Calculated properties

single Pb atom on freestanding 1H-WSe2 monolayer with one Se vacancy in the top Se layer was studied in RPBE on r2SCAN+rVV10 geometries (remark: the same calculation in r2SCAN+rVV10 missed its lab check), where its E_b at the lowest-energy site, relative to the free atom (positive = bound) equals 2.02 eV, its energy at the penetration transition state, referenced to the free atom equals 5.05 eV, its ΔE at the most stable site, relative to an adatom on the defect-free sheet equals -1.60 eV and its energy relative to an adatom on the pristine sheet at the transition state for passing through equals 5.47 eV. The substitutional Ga-In pair (both on Ag sites) in Ag (elemental silver) in Fm-3m, cubic (separated by 5.04 Å, their lattice sites by 5.03 Å, 2 host atoms adjacent to both, 108-site supercell) was studied in RPBE on rescaled r2SCAN geometries (remark: the same calculation in r2SCAN missed its lab check on indium's pairs in Cu and Ag), where its binding energy (positive for attraction) equals 0.015 eV. Within rev-vdW-DF2 on r2SCAN+rVV10 geometries, single Hf atom on freestanding 1H-MoSe2 monolayer with one Se vacancy in the top Se layer (remark: the same calculation in r2SCAN+rVV10 missed its lab check) is found to have an E_b at the lowest-energy site, relative to the free atom (positive = bound) of 6.64 eV and a ΔE at the most stable site, relative to an adatom on the defect-free sheet of -4.54 eV. one Ta atom on free-standing monolayer 1H-WS2 with a vacancy of one W and three of its S neighbours (cut from the upper face) was studied in rev-vdW-DF2 on r2SCAN+rVV10 geometries (remark: the same calculation in r2SCAN+rVV10 missed its lab check), where its E_b at the lowest-energy site, relative to the free atom (positive = bound) equals 10.04 eV, its energy at the penetration transition state, referenced to the free atom equals -9.06 eV, its ΔE at the most stable site, relative to an adatom on the defect-free sheet equals -7.81 eV and its energy relative to an adatom on the pristine sheet at the transition state for passing through equals -6.82 eV. Within PBEsol on rescaled r2SCAN geometries, interstitial H paired with Mn substituting for Al in Al (aluminum) in Fm-3m, cubic (108-site supercell, pair separation 4.36 Å, 1 common host neighbor, H coordinated by 4 Al) (remark: not checked against measurements; takes r2SCAN's k-mesh correction, which is too large for this functional) is found to have a binding energy (positive for attraction) of -0.003 eV. The H-N pair (interstitial H and interstitial N) in Cu in Fm-3m (108-site supercell) was studied in PBEsol on rescaled r2SCAN geometries (remark: not checked against measurements), where its E_b of the most stable configuration found (E_b > 0 for attraction) equals 0.006 eV. Cu single atom on a free-standing 1H-TaS2 monolayer with a single O-for-S substitution in the top S layer was studied in rev-vdW-DF2 (remark: the same calculation in r2SCAN+rVV10 missed its lab check), where its E_b at the lowest-energy site, relative to the free atom (positive = bound) equals 3.09 eV, its energy at the penetration transition state, referenced to the free atom equals -0.25 eV, its most favorable site energy measured from bulk copper equals 0.51 eV, its E_TS for penetration vs. bulk Cu equals 3.35 eV, its ΔE at the most stable site, relative to an adatom on the defect-free sheet equals -0.02 eV and its energy relative to an adatom on the pristine sheet at the transition state for passing through equals 2.81 eV. one Ag atom on free-standing single-layer 1H-MoS2 with 2 S vacancies at nearest separation across the two faces, at +2% (tensile) biaxial strain was studied in HSE06+rVV10 on r2SCAN+rVV10 geometries (remark: the same calculation in r2SCAN+rVV10 missed its lab check), where its E_b at the lowest-energy site, relative to the free atom (positive = bound) equals 2.86 eV, its energy at the penetration transition state, referenced to the free atom equals -0.34 eV, its ΔE at the most stable site, relative to an adatom on the defect-free sheet equals -2.00 eV and its energy relative to an adatom on the pristine sheet at the transition state for passing through equals 0.52 eV. a single Y atom on freestanding graphene with a double vacancy was studied in RPBE on r2SCAN+rVV10 geometries (remark: the same calculation in r2SCAN+rVV10 missed its lab check), where its E_b at the lowest-energy site, relative to the free atom (positive = bound) equals 4.30 eV, its energy at the penetration transition state, referenced to the free atom equals -2.14 eV, its ΔE at the most stable site, relative to an adatom on the defect-free sheet equals -3.35 eV and its energy relative to an adatom on the pristine sheet at the transition state for passing through equals -1.19 eV. Pd single atom + V_S(top) + V_S(bottom), same column, in free-standing 1H-TaS2 monolayer was studied in rev-vdW-DF2 (remark: the same calculation in r2SCAN+rVV10 missed its lab check), where its E_b at the lowest-energy site, relative to the free atom (positive = bound) equals 4.78 eV, its energy at the penetration transition state, referenced to the free atom equals -3.53 eV, its most favorable site energy measured from bulk palladium equals -0.76 eV, its E_TS for penetration vs. bulk Pd equals 0.49 eV, its ΔE at the most stable site, relative to an adatom on the defect-free sheet equals -1.65 eV and its energy relative to an adatom on the pristine sheet at the transition state for passing through equals -0.40 eV. Within RPBE on r2SCAN+rVV10 geometries, one Sb atom on suspended single-layer h-BN with a 21.8° tilt GB made of 5-7 rings, B-B bonded (remark: the same calculation in r2SCAN+rVV10 missed its lab check) is found to have an E_b at the lowest-energy site, relative to the free atom (positive = bound) of 0.08 eV, an energy at the penetration transition state, referenced to the free atom of 5.67 eV, a ΔE at the most stable site, relative to an adatom on the defect-free sheet of -0.19 eV and an energy relative to an adatom on the pristine sheet at the transition state for passing through of 5.56 eV. an isolated Pd atom on suspended defect-free single-layer h-BN, strained 4% biaxially in tension was studied in HSE06+rVV10 on r2SCAN+rVV10 geometries (remark: the same calculation in r2SCAN+rVV10 missed its lab check), where its E_b at the lowest-energy site, relative to the free atom (positive = bound) equals 1.17 eV and its energy at the penetration transition state, referenced to the free atom equals 5.05 eV. single Pd atom on freestanding 1H-phase MoS2 monolayer with both S atoms removed from each of two neighbouring columns was studied in RPBE on r2SCAN+rVV10 geometries (remark: the same calculation in r2SCAN+rVV10 missed its lab check), where its E_b at the lowest-energy site, relative to the free atom (positive = bound) equals 3.13 eV, its energy at the penetration transition state, referenced to the free atom equals -0.17 eV, its ΔE at the most stable site, relative to an adatom on the defect-free sheet equals -1.60 eV and its energy relative to an adatom on the pristine sheet at the transition state for passing through equals 1.35 eV. Within RPBE on r2SCAN+rVV10 geometries, one Zr atom on free-standing monolayer h-BN with a four-atom hole (one B and its three neighbours) (remark: the same calculation in r2SCAN+rVV10 missed its lab check) is found to have an E_b at the lowest-energy site, relative to the free atom (positive = bound) of 3.38 eV and a ΔE at the most stable site, relative to an adatom on the defect-free sheet of -2.91 eV. one Mg atom on defect-free freestanding single-layer 1T-PtSe2 was studied in rev-vdW-DF2 on r2SCAN+rVV10 geometries (remark: the same calculation in r2SCAN+rVV10 missed its lab check; may not be converged), where its E_b at the lowest-energy site, relative to the free atom (positive = bound) equals 1.52 eV and its energy at the penetration transition state, referenced to the free atom equals 0.35 eV. Within HSE06+rVV10 on r2SCAN+rVV10 geometries, Ti adatom on free-standing single-layer 1T-PtSe2 with a V_Pt monovacancy (remark: the same calculation in r2SCAN+rVV10 missed its lab check; may not be converged; the atom pulls one of the sheet's from its place; a much deeper state that heals the lattice may be missing) is found to have an E_b at the lowest-energy site, relative to the free atom (positive = bound) of 10.38 eV.